Calculated properties

NbRu5PtAl5 (space group I-4m2, tetragonal)
functional: HSE06
lowest optical phonon at the zone centre (negative if imaginary): 102.1 cm⁻¹

SrPbZr3O8 (space group Cm, monoclinic)
functional: DD-r2SCANH
calculated smallest direct gap: 5.933 eV